Within r2SCAN+rVV10 shifted to the HSE06 gap, C11H10O4 [P-1] is found to have a lowest photon energy with direct absorption coefficient α_dir ≥ 1 μm⁻¹ of 3.36 eV, a calculated offset of the absorption onset above the band gap of 0.14 eV, a lowest photon energy with direct absorption coefficient α_dir ≥ 10 μm⁻¹ of 4.64 eV, an α_direct at λ = 589 nm of 0.00 per μm and a theoretical maximum power conversion efficiency of a 0.5 μm thick solar cell from direct absorption of 1.4 %.

Within r2SCAN+rVV10 shifted to the HSE06 gap, K2La2US6 [C2/m] is found to have a lowest photon energy with direct absorption coefficient α_dir ≥ 1 μm⁻¹ of 3.54 eV, a calculated offset of the absorption onset above the band gap of 0.73 eV, a lowest photon energy with direct absorption coefficient α_dir ≥ 10 μm⁻¹ of 4.53 eV, an α_direct at λ = 589 nm of 0.00 per μm and a theoretical maximum power conversion efficiency of a 0.5 μm thick solar cell from direct absorption of 2.4 %.